First-principles data

[r²SCAN+rVV10] pyridine adsorbed on 4H-SiC(0001), with one H on each top Si atom, 1.02 intact molecules per nm²: surface distortion energy = 0.00 eV, ΔE_def of the adsorbate = 0.00 eV, interaction energy between the deformed adsorbate and the deformed surface = -0.34 eV, non-local dispersion part of the adsorption energy = -0.26 eV
[r²SCAN+rVV10] trimethylindium adsorbed on clean AlN(10-10), 1.08 intact molecules per nm² (remark: partly dissociated, with a bond stretched by over 18%; at best metastable, as a reacted form is lower in r2SCAN+rVV10): surface distortion energy = 1.58 eV, ΔE_def of the adsorbate = 3.80 eV, interaction energy between the deformed adsorbate and the deformed surface = -7.96 eV, non-local dispersion part of the adsorption energy = -0.49 eV
[r²SCAN+rVV10] Si2Cl6 adsorbed on Si-CH3-terminated a-SiO2 (4.1 Si-CH3 nm⁻²), 0.69 intact molecules per nm² (remark: one small patch, and a learned potential made the glass): surface distortion energy = 0.00 eV, ΔE_def of the adsorbate = 0.01 eV, interaction energy between the deformed adsorbate and the deformed surface = -0.51 eV, non-local dispersion part of the adsorption energy = -0.39 eV
[r²SCAN+rVV10] N2O adsorbed on θ-TaN(0001) whose next N layer is fully replaced by NH, 1.12 intact molecules per nm² (remark: an idealized termination; at best metastable, as a reacted form is lower in r2SCAN+rVV10): surface distortion energy = 0.01 eV, ΔE_def of the adsorbate = 0.00 eV, interaction energy between the deformed adsorbate and the deformed surface = -0.20 eV, non-local dispersion part of the adsorption energy = -0.14 eV, change in vibrational zero-point energy (ZPE) due to adsorption = 0.01 eV, highest adsorbate harmonic frequency = 2333 cm^-1
[r²SCAN+rVV10] SiH(NMe2)3 adsorbed on bare α-Al2O3(0001), 0.73 intact molecules per nm²: surface distortion energy = 1.00 eV, ΔE_def of the adsorbate = 1.28 eV, interaction energy between the deformed adsorbate and the deformed surface = -4.75 eV, non-local dispersion part of the adsorption energy = -0.76 eV
[r²SCAN+rVV10] HCl adsorbed on GaN(0001), with NH2 on three in four of the top Ga atoms and NH3 on the rest, coverage 0.95 per nm², intact (remark: the slab has an unscreened polarization field; at best metastable, as a reacted form is lower in r2SCAN+rVV10): surface distortion energy = 0.00 eV, ΔE_def of the adsorbate = 0.00 eV, interaction energy between the deformed adsorbate and the deformed surface = -0.16 eV, non-local dispersion part of the adsorption energy = -0.09 eV, change in vibrational zero-point energy (ZPE) due to adsorption = 0.03 eV, highest adsorbate harmonic frequency = 2933 cm^-1
[r²SCAN+rVV10] imidazole adsorbed on bare Cu2O(111), 0.81 intact molecules per nm²: surface distortion energy = 0.47 eV, ΔE_def of the adsorbate = 0.06 eV, interaction energy between the deformed adsorbate and the deformed surface = -2.46 eV, non-local dispersion part of the adsorption energy = -0.28 eV
[r²SCAN+rVV10] SiMe3(OMe) adsorbed on amorphous Si2N2O with 1.7 NH2, 3.4 OH and 3.4 NH per nm², coverage 0.85 per nm², intact (remark: one small patch, and a learned potential made the glass; the surface is metastable, as it has a lower form): surface distortion energy = 0.06 eV, ΔE_def of the adsorbate = 0.04 eV, interaction energy between the deformed adsorbate and the deformed surface = -0.89 eV, non-local dispersion part of the adsorption energy = -0.35 eV
[r²SCAN+rVV10] Mo(NMe2)4 adsorbed on Ru(0001), with a quarter layer of O in hcp hollows (2×2), 0.99 intact molecules per nm² (remark: partly dissociated, with a bond stretched by over 18%): surface distortion energy = 0.43 eV, ΔE_def of the adsorbate = 3.56 eV, interaction energy between the deformed adsorbate and the deformed surface = -7.34 eV, non-local dispersion part of the adsorption energy = -1.55 eV
[r²SCAN+rVV10] SiMe3(NHSiMe3) adsorbed on bare NiSi(010), in the setting Pnma, whose b is the shortest axis, 0.44 intact molecules per nm² (remark: the thin slab distorts; the surface is metastable, as it has a lower form; at best metastable, as a reacted form is lower in r2SCAN+rVV10): surface distortion energy = 0.18 eV, ΔE_def of the adsorbate = 0.85 eV, interaction energy between the deformed adsorbate and the deformed surface = -1.97 eV, non-local dispersion part of the adsorption energy = -0.77 eV
[r²SCAN+rVV10] HfCl4 on the (0001) face of hydroxylated hexagonal La2O3 with 10.0 OH/nm², 0.83 intact molecules per nm² (remark: one of several forms of this termination; the surface is metastable, as it has a lower form; a bond of the surface opens): surface distortion energy = 2.65 eV, ΔE_def of the adsorbate = 2.26 eV, interaction energy between the deformed adsorbate and the deformed surface = -8.84 eV, non-local dispersion part of the adsorption energy = -0.59 eV, change in vibrational zero-point energy (ZPE) due to adsorption = 0.02 eV, highest adsorbate harmonic frequency = 308 cm^-1
[r²SCAN+rVV10] SiMe4 adsorbed on bare Cu(111), 1.14 intact molecules per nm²: surface distortion energy = 0.00 eV, ΔE_def of the adsorbate = 0.01 eV, interaction energy between the deformed adsorbate and the deformed surface = -0.47 eV, non-local dispersion part of the adsorption energy = -0.35 eV
[r²SCAN+rVV10] HCOOH adsorbed at the bare (100) facet of MgO, 0.71 intact molecules per nm² (remark: at best metastable, as a reacted form is lower in r2SCAN+rVV10): surface distortion energy = 0.82 eV, ΔE_def of the adsorbate = 1.87 eV, interaction energy between the deformed adsorbate and the deformed surface = -3.32 eV, non-local dispersion part of the adsorption energy = -0.21 eV, change in vibrational zero-point energy (ZPE) due to adsorption = 0.07 eV, highest adsorbate harmonic frequency = 3763 cm^-1
[r²SCAN+rVV10] HNMe2 adsorbed on hydroxylated β-Ga2O3(010), with 5.8 terminal OH and 5.8 bridging OH per nm², 0.73 intact molecules per nm²: surface distortion energy = 0.53 eV, ΔE_def of the adsorbate = 0.05 eV, interaction energy between the deformed adsorbate and the deformed surface = -1.90 eV, non-local dispersion part of the adsorption energy = -0.36 eV
[r²SCAN+rVV10] hexafluorobutadiene adsorbed on bare CoSi2(111), ending in a Si-Co-Si trilayer, coverage 0.91 per nm², intact (remark: at best metastable, as a reacted form is lower in r2SCAN+rVV10): surface distortion energy = 0.26 eV, ΔE_def of the adsorbate = 2.98 eV, interaction energy between the deformed adsorbate and the deformed surface = -4.97 eV, non-local dispersion part of the adsorption energy = -0.52 eV
[r²SCAN+rVV10] H on the clean (001) surface of monoclinic WO3, adsorbate density 0.92 nm^-2 (remark: the gap nearly closes, so it's sensitive to the cell and method): surface distortion energy = 1.12 eV, interaction energy between the deformed adsorbate and the deformed surface = -3.94 eV, non-local dispersion part of the adsorption energy = -0.04 eV, change in vibrational zero-point energy (ZPE) due to adsorption = 0.32 eV, highest adsorbate harmonic frequency = 3387 cm^-1
[r²SCAN+rVV10] β-Si3N4(0001) surface bearing 6.0 NH2 and 6.0 NH per nm², with adsorbed MoCl5, 0.67 intact molecules per nm² (remark: the gap nearly closes, so it's sensitive to the cell and method): surface distortion energy = 0.41 eV, ΔE_def of the adsorbate = 0.63 eV, interaction energy between the deformed adsorbate and the deformed surface = -2.54 eV, non-local dispersion part of the adsorption energy = -0.48 eV, change in vibrational zero-point energy (ZPE) due to adsorption = 0.02 eV, highest adsorbate harmonic frequency = 383 cm^-1
[r²SCAN+rVV10] SiH2Cl2/fluorinated rutile-TiO2(110) (F_t 5.2 nm⁻², F_br 5.2 nm⁻²), 0.87 intact molecules per nm² (remark: the surface is metastable, as it has a lower form; at best metastable, as a reacted form is lower in r2SCAN+rVV10): surface distortion energy = 0.00 eV, ΔE_def of the adsorbate = 0.00 eV, interaction energy between the deformed adsorbate and the deformed surface = -0.34 eV, non-local dispersion part of the adsorption energy = -0.24 eV, change in vibrational zero-point energy (ZPE) due to adsorption = 0.01 eV, highest adsorbate harmonic frequency = 2287 cm^-1
[r²SCAN+rVV10] octafluorocyclobutane adsorbed on bare C54-TiSi2(001), 0.64 intact molecules per nm² (remark: the thin slab distorts; the surface is metastable, as it has a lower form; at best metastable, as a reacted form is lower in r2SCAN+rVV10): surface distortion energy = 0.01 eV, ΔE_def of the adsorbate = 0.02 eV, interaction energy between the deformed adsorbate and the deformed surface = -0.51 eV, non-local dispersion part of the adsorption energy = -0.29 eV
[r²SCAN+rVV10] Ru(EtCp)2 adsorbed on chlorinated monoclinic HfO2(-111), with 2.3 terminal Cl and 6.9 bridging Cl per nm², 0.76 intact molecules per nm²: surface distortion energy = 0.01 eV, ΔE_def of the adsorbate = 0.01 eV, interaction energy between the deformed adsorbate and the deformed surface = -0.68 eV, non-local dispersion part of the adsorption energy = -0.55 eV
[r²SCAN+rVV10] HF adsorbed on the Ir(111)(2×2)-O surface with O in fcc hollows at 1/4 ML, 0.98 intact molecules per nm² (remark: at best metastable, as a reacted form is lower in r2SCAN+rVV10): surface distortion energy = 0.04 eV, ΔE_def of the adsorbate = 0.01 eV, interaction energy between the deformed adsorbate and the deformed surface = -0.44 eV, non-local dispersion part of the adsorption energy = -0.12 eV, change in vibrational zero-point energy (ZPE) due to adsorption = 0.06 eV, highest adsorbate harmonic frequency = 3709 cm^-1
[r²SCAN+rVV10] acetic acid adsorbed on Si(100)-(2×1), with one OH and one H on each dimer, and every OH on the same side of the row, 0.85 intact molecules per nm² (remark: at best metastable, as a reacted form is lower in r2SCAN+rVV10): surface distortion energy = 0.15 eV, ΔE_def of the adsorbate = 0.07 eV, interaction energy between the deformed adsorbate and the deformed surface = -1.00 eV, non-local dispersion part of the adsorption energy = -0.21 eV
[r²SCAN+rVV10] AlMeCl2 adsorbed on bare Rh(111), coverage 1.01 per nm², intact: surface distortion energy = 0.23 eV, ΔE_def of the adsorbate = 2.35 eV, interaction energy between the deformed adsorbate and the deformed surface = -5.00 eV, non-local dispersion part of the adsorption energy = -0.56 eV
[r²SCAN+rVV10] SiBr4 on the TiN(111) surface passivated by a complete layer of NH where the next N layer would be, 1.08 intact molecules per nm² (remark: an idealized termination): surface distortion energy = 0.00 eV, ΔE_def of the adsorbate = 0.01 eV, interaction energy between the deformed adsorbate and the deformed surface = -0.50 eV, non-local dispersion part of the adsorption energy = -0.37 eV, change in vibrational zero-point energy (ZPE) due to adsorption = 0.00 eV, highest adsorbate harmonic frequency = 477 cm^-1
[r²SCAN+rVV10] MeSH adsorbed on diamond(100)-(2×1), with one H on each dimer atom, 0.99 intact molecules per nm²: surface distortion energy = 0.00 eV, ΔE_def of the adsorbate = 0.00 eV, interaction energy between the deformed adsorbate and the deformed surface = -0.25 eV, non-local dispersion part of the adsorption energy = -0.17 eV, change in vibrational zero-point energy (ZPE) due to adsorption = 0.02 eV, highest adsorbate harmonic frequency = 3135 cm^-1
[r²SCAN+rVV10] SiHCl3 adsorbed on bare amorphous InGaZnO4, coverage 0.86 per nm², intact (remark: partly dissociated, with a bond stretched by over 18%; one small patch, and a learned potential made the glass; at best metastable, as a reacted form is lower in r2SCAN+rVV10): surface distortion energy = 1.81 eV, ΔE_def of the adsorbate = 2.95 eV, interaction energy between the deformed adsorbate and the deformed surface = -6.18 eV, non-local dispersion part of the adsorption energy = -0.47 eV, change in vibrational zero-point energy (ZPE) due to adsorption = 0.02 eV, highest adsorbate harmonic frequency = 1637 cm^-1
[r²SCAN+rVV10] Mo(CO)6 adsorbed on hydroxylated wurtzite ZnO(10-10), with 3.0 terminal OH, 3.0 bridging OH and 3.0 H2O per nm², 0.75 intact molecules per nm²: surface distortion energy = 0.01 eV, ΔE_def of the adsorbate = 0.02 eV, interaction energy between the deformed adsorbate and the deformed surface = -0.60 eV, non-local dispersion part of the adsorption energy = -0.41 eV
[r²SCAN+rVV10] SiI4 adsorbed at the bare (110) facet of NiAl, 1.08 intact molecules per nm² (remark: at best metastable, as a reacted form is lower in r2SCAN+rVV10): surface distortion energy = 0.12 eV, ΔE_def of the adsorbate = 0.10 eV, interaction energy between the deformed adsorbate and the deformed surface = -0.95 eV, non-local dispersion part of the adsorption energy = -0.55 eV, change in vibrational zero-point energy (ZPE) due to adsorption = 0.00 eV, highest adsorbate harmonic frequency = 395 cm^-1
[r²SCAN+rVV10] SiHMe3 adsorbed on bare Mo(110), 0.89 intact molecules per nm² (remark: at best metastable, as a reacted form is lower in r2SCAN+rVV10): surface distortion energy = 0.06 eV, ΔE_def of the adsorbate = 0.06 eV, interaction energy between the deformed adsorbate and the deformed surface = -0.67 eV, non-local dispersion part of the adsorption energy = -0.41 eV
[r²SCAN+rVV10] SiMe2Cl2 adsorbed on Si0.5Ge0.5(100)-(2×1), with one H on each dimer atom, 0.82 intact molecules per nm² (remark: one random arrangement of the alloy): surface distortion energy = 0.01 eV, ΔE_def of the adsorbate = 0.00 eV, interaction energy between the deformed adsorbate and the deformed surface = -0.34 eV, non-local dispersion part of the adsorption energy = -0.29 eV
[r²SCAN+rVV10] HfBr4 adsorbed on bare RuO2(110), coverage 0.85 per nm², intact (remark: partly dissociated, with a bond stretched by over 18%; the slab's magnetism is unchecked; the slab's magnetism is probably much exaggerated; at best metastable, as a reacted form is lower in r2SCAN+rVV10): surface distortion energy = 1.01 eV, ΔE_def of the adsorbate = 3.39 eV, interaction energy between the deformed adsorbate and the deformed surface = -7.76 eV, non-local dispersion part of the adsorption energy = -0.77 eV, change in vibrational zero-point energy (ZPE) due to adsorption = 0.01 eV, highest adsorbate harmonic frequency = 241 cm^-1
[r²SCAN+rVV10] NH3 adsorbed on bare InAs(110), coverage 0.64 per nm², intact: surface distortion energy = 0.10 eV, ΔE_def of the adsorbate = 0.00 eV, interaction energy between the deformed adsorbate and the deformed surface = -1.27 eV, non-local dispersion part of the adsorption energy = -0.13 eV, change in vibrational zero-point energy (ZPE) due to adsorption = 0.10 eV, highest adsorbate harmonic frequency = 3545 cm^-1